{"formula": "monoclinic HfO2", "sg": "P21/c", "case": "substitutional Tc impurity at the Hf site, charge +2, spin 1/2, about C1 symmetry, nucleus: Tc with 7 O at 1.82 to 2.27 Å, part of the defect and with the most spin", "xc": "DD-PBE0 on HSE06 geometries", "remark": "transition-metal guests' couplings missed their lab check; the orbital term is left out, and may be large", "⁹⁹Tc dipolar hyperfine constant b (A∥ = a + 2b) [MHz]": 136}